DFT results

[HSE06 ΔSCF on r2SCAN+rVV10 geometries] hydroxylated α-Al2O3(0001) (15.3 bridging OH/nm²), C atom (in C2H6AlO; bonded to 3 H and C) of the adsorbed product of the step O-AlEt2* + H2O → O-AlEt(OH)* + C2H6 (earlier: AlEt3 monomer binds at O-H and loses Et as C2H6), adsorbate coverage of 0.73 per nm² (remark: not checked against measurements; the product may have lower forms): shift in carbon 1s binding energy from that of carbon bonded to 3 H and one C in the gas-phase AlEt3 monomer = -1.41 eV
[r2SCAN ΔSCF on r2SCAN+rVV10 geometries] clean (100) facet of the cubic polymorph of TaN (distorted structure), C atom (in C6H15NSi; bonded to 3 H and C; one of 4 alike) of reacted SiH3(NiPr2) (split into C6H16NSi (on N and Ta) and H (on Ta)), adsorbate coverage of 0.65 per nm² (remark: not checked against measurements; the thin slab distorts; the surface is metastable, as it has a lower form; the slab is probably too thin, so it may be 0.4 eV off; other products may be lower; the hole is probably overscreened in this small cell): chemical shift of the carbon 1s binding energy relative to C with 3 H and one C as neighbours in SiH3(NiPr2) vapour after adding the work function of the surface without adsorbate = -1.25 eV, final-state part of ΔBE(C 1s) vs. C bonded to 3 H and C in SiH3(NiPr2)(g) (work function Φ of the adsorbate-free surface added) = -1.53 eV
[r2SCAN-D4//ωB97X-D3(BJ)] electron-induced heterolytic dissociation Fe(CO)(NO) → Fe(NO)⁻ + CO⁺ in the gas phase (remark: not checked against measurements): thermochemical reaction threshold ΔE(0 K) = 14.57 eV
[ωB97M-V/SMD//B3LYP-D4] second intermediate in the aqueous cleavage of the P-O bond of PO(OH)2-OPO(OH)2 (a cluster model of phosphosilicate glass) by HF, 3 further explicit waters, etchant at 1 mol/L, associative path; at this point: adduct: Wiberg bond order between the central P and the leaving O = 0.50, IAO-derived charge of the phosphorus center = 2.28 e, charge of the departing O atom in the intrinsic atomic orbital basis = -0.98 e, P–F Wiberg index for the newly created bond = 0.53
[r2SCAN with a full core hole] InGaZnO4 (amorphous, low density, 5.53 g/cm³), O atom (of a hydroxyl; neighbours In at 2.19 Å (which has 6 O), In at 2.20 Å (6 O); H at 0.965 Å; 0.97 Å from the defect) at interstitial H (charge +1; as a hydroxyl; nearest metals In at 2.7 Å, In at 2.7 Å, Ga at 2.9 Å, In at 3.6 Å and Ga at 4.0 Å) (remark: such values missed their lab check; a learned potential made the glass): O K-edge XANES onset shift (same atom, with defect minus without) = 1.45 eV, shift of the intensity-weighted mean energy of the O K-edge absorption vs. the same atom with the defect absent = 0.77 eV
[PBE0-D3(BJ)//ωB97X-D3(BJ)] gas-phase dissociative ionization e⁻ + MoCl2(NCMe) → MoCl(NCMe) + Cl⁺ + 2 e⁻, NCMe: acetonitrile (remark: not checked against measurements; a ground state's spin is unsure): thermochemical reaction threshold ΔE(0 K) = 17.18 eV
[HSE06 on r2SCAN geometries] amorphous oxide of In and Zn in the atomic ratio 1:3, O atom (bonded to 4 Zn at 1.93 to 2.03 Å), quenched structure 3, no defects (remark: such values missed their lab check; a learned potential made the glass): nuclear quadrupole coupling constant C_Q of ¹⁷O = 2.71 MHz
[ωB97X-D3(BJ)] gaseous Rh(Me-amd), name: (N,N'-dimethylacetamidinato)rhodium (remark: a ground state's spin is unsure): net atomic charge of rhodium in the Hirshfeld scheme = 0.15 e, Hirshfeld charge on the N,N'-dimethylacetamidinato ligand = -0.15 e
[r2SCAN-D4//ωB97X-D3(BJ)] gas-phase dissociative electron attachment e⁻ + GeMe2Cl2 → GeMeCl2 + CH3⁻ (remark: not checked against measurements): thermochemical reaction threshold ΔE(0 K) = 3.21 eV
[DFT-LDA] B1-phase GaN with B occupying 2.08% of cation sites, fully relaxed Ga47BN48 supercell, one special quasi-random structure (remark: not checked against measurements): lattice parameter a = 4.187 Å
[r2SCAN ΔSCF on r2SCAN+rVV10 geometries] bare RuAl(110), surface Ru atom (bonded to 6 Al and 4 Ru, and to N of the adsorbate; 0.2 Å above the adsorbate-free surface's top heavy atom) beside intact adsorbed NF3, coverage 1.00 per nm² (remark: its lab check passed, but had no case like this; its calibration, in a metal, may not carry over; at best metastable, as a reacted form is lower): Ru 3d5/2 binding energy (referenced to the Fermi level, calibrated to one measured line) = 279.02 eV
[RPBE ΔSCF on r2SCAN+rVV10 geometries] pristine NiAl (110) facet, Cl atom (in Cl3Ge; bonded to Ge) of reacted GeCl4 (split into Cl3Ge (on Al and Ni) and Cl (on Al and Ni)), adsorbate coverage of 1.08 per nm² (remark: its lab check passed, but had no case like this; other products may be lower): Cl 2p3/2 binding energy (referenced to the Fermi level, calibrated to one measured line) = 198.67 eV
[r2SCAN+rVV10] a 4-atom Au cluster on bare Ge(100), with buckled dimers (p(2×2)), unreacted with the surface (remark: this method missed its lab check; rests on an intact structure that is metastable against reacting with the surface; the flat form isn't level): energy of the heaped or upright form less the flat-lying form = 0.55 eV
[DFT (PBEsol)] the Si adatom on Si/W-terminated W5Si3-type W5Si3(101), ideal cut (remark: not checked against measurements; another, rearranged cut of this plane is lower; this ideal face wouldn't be stable in equilibrium): effective energy of formation at 300 °C with respect to the bulk stoichiometric crystal = -0.38 eV
[ωB97X-D3(BJ)] gaseous SiPhF2⁻, singlet, anion of: difluoro(phenyl)silicon: distance from the silicon centre to a ligand carbon atom = 1.959 Å, distance from the silicon centre to a ligand fluorine atom = 1.684 Å, θ(C–Si–F) = 96 deg, ∠F–Si–F = 97 deg
[HSE06 hybrid DFT] m-hafnium oxide, As interstitial defect, atoms exchanged with reservoirs of the pure elements (remark: a lower state may be missing; not checked against measurements): defect formation enthalpy with the Fermi energy at midgap = 4.85 eV, stable charge state q at midgap EF = 3 e, defect formation energy of the +3 charge state for EF at the valence band edge = -3.67 eV, defect formation energy of the +1 charge state for EF at the valence band edge = 2.36 eV, defect formation energy of the -1 charge state for EF at the valence band edge = 10.71 eV, defect formation energy of the -3 charge state for EF at the valence band edge = 19.52 eV
[ωB97M-V//ωB97X-D3(BJ)] the gas-phase dissociative ionization e⁻ + WCl(NH2) → W(NH2) + Cl⁺ + 2 e⁻ (remark: not checked against measurements; a ground state's spin is unsure): thermochemical reaction threshold ΔE(0 K) = 17.49 eV
[optB88-vdW//rev-vdW-DF2] CNH2/IrSi(011), Si-terminated, axes b < a < c (remark: the same calculation in rev-vdW-DF2 missed its lab check): E_f [CH4(g)/NH3(g)/H2(g) reference] = 1.42 eV
[r2SCAN meta-GGA] amorphous mixed oxide of indium, gallium and zinc in the atomic proportions 5:1:3, In atom (bonded to 6 O; 3.72 Å from the defect) at an O vacancy holding two H (charge 0; as two H on metals; the missing O was bonded to 3 In and 1 Zn; nearest metals In at 1.9 Å, In at 2.5 Å, In at 2.5 Å, Zn at 2.6 Å and In at 3.6 Å) (remark: not checked against measurements; a learned potential made the glass; with the core hole its sign may differ): initial-state ΔBE(In 1s) vs. the In mean in the defect-free film = 0.22 eV, initial-state chemical shift of the In 1s XPS binding energy from the same atom's defect-free value = 0.04 eV
[DFT-LDA] polar orthorhombic ZrO2 (space group 29) with cation-site Al at 6.25% and compensating O vacancies on 1.56% of the O sublattice, film orientation (001), biaxial strain -2%, alloy model: one Zr30Al2O63 SQS, domain state: single, tensor axes: 1 = long axis, 3 = P direction from the fluorite reference (remark: not checked against measurements): C11 = 418 GPa, C22 = 410 GPa, C33 = 433 GPa, C23 = 158 GPa, C13 = 142 GPa, C12 = 196 GPa
[r2SCAN meta-GGA] interstitial B at the RuAl(110)/Ta-terminated WC-type TaN(0001) interface, preferred site, area per solute 1.51 nm², surface cell ratio 6:10, relative rotation 24.7°, residual TaN strain 1.6% / -0.5% (remark: an idealized interface, with no sites tried inside the TaN): shortest B-Al distance from the solute = 2.08 Å, shortest B-Ru distance from the solute = 2.13 Å, shortest B-Ta distance from the solute = 2.27 Å, Bader charge of solute B = -1.75 e, Voronoi volume of the B solute = 9.7 Å^3
[HISS] substitutional N on the O site in amorphous In-Zn-O (In:Zn = 1:1), replacing O that was bonded to In at 2.10, 2.14, 2.17 and 2.18 Å, Fermi energy at the conduction band edge, with respect to ½N2 and ½O2 (remark: a learned potential made the glass; not checked against measurements, and a related check on crystals missed; one site in one model): formation energy in charge state +1 = 5.61 eV, formation energy in charge state -1 = 3.85 eV
[ωB97M-V//ωB97X-D3(BJ)] gas-phase dissociative electron attachment e⁻ + GeH3(OMe) → GeH2(OMe)⁻ + H (remark: not checked against measurements): thermochemical reaction threshold ΔE(0 K) = 1.62 eV
[ωB97M-V//ωB97X-D3(BJ)] the gas-phase ion-pair formation e⁻ + InCl3(NHMe2) → InCl2(NHMe2)⁺ + Cl⁻ + e⁻ (remark: not checked against measurements): thermochemical reaction threshold ΔE(0 K) = 7.26 eV